La$_{4}$As$_{2}$SeS (space group Imma) by r²SCAN+rVV10 => La 5d PDOS at E$_{F}$ (states/eV/La atom) 0.58, La 4f PDOS at E$_{F}$ (states/eV/La atom) 0.11, As 4s PDOS at E$_{F}$ (states/eV/As atom) 0.001, As 4p PDOS at E$_{F}$ (states/eV/As atom) 0.076, Se 4p PDOS at E$_{F}$ (states/eV/Se atom) 0.060, S 3p PDOS at E$_{F}$ (states/eV/S atom) 0.053
NbRuPt (space group Cmcm) by r2SCAN meta-GGA => Nb 4d PDOS at E$_{F}$ (states/eV/Nb atom) 0.93, Ru 4d PDOS at E$_{F}$ (states/eV/Ru atom) 0.98, Pt 5d PDOS at E$_{F}$ (states/eV/Pt atom) 0.41